1. In2Ga3Al2N7 (R3m): r2SCAN hole effective mass (harmonic mean over directions) 0.565 m_e
2. PdPtMn₆ (Fm-3m): WC D(E) averaged from about 0.2 eV below to about 0.2 eV above EF 1.244 states/eV per atom, electron spin polarization in an energy window around EF 13.23 %, maximum local spin moment 0.487 μB
3. Bi2OS2 (P4/nmm), -0.75% biaxial strain in the (001) plane: HSE06+D3 average volume per atom 21 Å3/atom
4. In₃CuAg₁₂ (P4/mmm), ε_[110] = +1.2%, uniaxial: PBEsol average volume per atom 17 Å3/atom
5. MoPd12 (Im-3): PET-OMat-S (machine-learned potential) (remark: without LO-TO splitting) top zone-centre optical mode 210 cm^-1
6. BiGaS (C2/m), (100) biaxial strain, ε = +1%: optB88-vdW computed energy gap 0.2 eV
7. NiPtBa₂Sb₂ (P-6m2): MACE-MPA-0 (machine-learned potential) GH 21.42 GPa, VRH-averaged elastic modulus E 56.26 GPa, c11 100.1 GPa, c12 64.67 GPa, c13 23.66 GPa, c33 60.82 GPa
8. Ga₅N₂P₂As (Imm2), ε_[010] = +1%, uniaxial: r2SCAN distance from phosphorus to the furthest atom in its first coordination sphere 2.318 Å, mean lateral strain ε_lat -0.276 %
9. Ni₃TiSiGe (P-6m2): PBEsol reflectance at 589 nm 45.83 %, index of refraction at 589 nm 3.544, extinction coefficient at 589 nm 2.350, index of refraction at 193 nm 1.701, extinction coefficient at 193 nm 2.389
10. Pd₂B (Pnnm): r2SCAN D(E) averaged from about 0.2 eV below to about 0.2 eV above EF 0.263 states/eV per atom
11. PdSi₄ (Ccce): PBEsol theoretical density 4.834 g/cm³, mean distance to the closest neighbouring atom 2.442 Å, length of lattice vector a 5.601 Å, b 9.587 Å, lattice constant c 5.598 Å, avg. NN distance at the Si site (2 neighbors) 2.451 Å
12. Ag₃Fe (Pm-3m): r2SCAN (remark: not the ground state; doubtful: the run may have ended in a false, metastable or unconverged electronic or spin state) heat of formation 0.4 eV atom⁻¹
13. 211 MAX phase AlV₂C: PBEsol D(E) averaged from about 0.2 eV below to about 0.2 eV above EF 0.557 states/eV per atom
14. Na2ZnF4 (I4/mmm): HSE06 average volume per atom 13 Å3/atom
15. MgPd3Cu2 (P-3m1): PET-OMAD-S (machine-learned potential) K0 144 GPa
16. Pt3Pd2In (Fddd): PBEsol heat of formation -0.3 eV atom⁻¹
17. Na2NiCuAs2 (P-6m2): PBEsol+SOC D(E) averaged from about 0.2 eV below to about 0.2 eV above EF 0.593 states/eV per atom
18. Ga₆InN₄As₃ (R3m), (0001) biaxial strain, ε = -0.5%: HSE06 average volume per atom 16 Å3/atom
19. TlPbGeO3F (P-6m2): mBJ computed energy gap 3.4 eV
20. Al₄Cu₂AgIr (P3m1), +1.6% axial strain along [0001] at fixed cross-section: r2SCAN mean distance to the closest neighbouring atom 2.542 Å, minimum first-shell distance around Cu 2.510 Å, distance from copper to the furthest atom in its first coordination sphere 3.277 Å
21. Sc₇Ge₂Te₂ (Imm2), ε_[001] = +1.5%, uniaxial: r2SCAN length of lattice vector a 3.998 Å, b 13.80 Å, lattice constant c 9.016 Å, theoretical density 4.773 g/cm³, mean distance to the closest neighbouring atom 2.808 Å, minimum first-shell distance around Te 2.861 Å
22. AgCoSb₆ (R-3): PET-OMat-S (machine-learned potential) (remark: without LO-TO splitting) top zone-centre optical mode 207 cm^-1
23. CdS (P3m1): r2SCAN electron band mass 0.15 m_e [experiment: CdS (hexagonal, P63mc): electron mass = 0.21 m_e]
24. Cu₂USi₂ (P4/nmm): PBEsol heat of formation -0.2 eV atom⁻¹
25. Al₅InSbAs₅ (P3m1): SevenNet-0 (machine-learned potential) GH 24.39 GPa, VRH-averaged elastic modulus E 64.22 GPa, c11 91.65 GPa, c12 44.45 GPa, c13 36.23 GPa, c33 108.3 GPa
26. CrLiCs₂H₆ (P-3m1), (0001)-layered antiferromagnetic order: SOGGA net magnetic moment μ 0.0 μB per atom
27. CdBa₂O₃ (I4/mmm): r2SCAN (remark: doubtful: two programs disagree under PBEsol) heat of formation -2.2 eV atom⁻¹
28. BiS (P-3m1), +1.2% shear strain between [1-100] and [0001]: r2SCAN+D3(BJ) (remark: doubtful) D(E) averaged from about 0.4 eV below to about 0.4 eV above EF 0.136 states/eV per atom
29. FeSi5 (I4/mcm): r2SCAN c33 362.9 GPa, c44 32.65 GPa, Poisson's ratio νH in the Hill approximation 0.324, longitudinal acoustic velocity (polycrystalline average) 7.340 km s⁻¹, S-wave velocity of the polycrystalline material 3.745 km s⁻¹, Debye temperature ΘD from the average sound velocity 532.4 K
30. rock-salt ScN (Fm-3m), (001) biaxial strain, ε = -0.5%: PBEsol D(E) averaged from about 0.2 eV below to about 0.2 eV above EF 0.032 states/eV per atom, strain-induced change in total energy 0.943 meV atom⁻¹, mean biaxial stress (tension positive) -2.476 GPa
31. NbTaZr₂Ge₂ (Immm), (001) biaxial strain, ε = +2.4%: PBEsol average volume per atom 19 Å3/atom
32. PdSnTe₃Se (P3m1): HSE06 D(E) averaged from about 0.2 eV below to about 0.2 eV above EF 0.355 states/eV per atom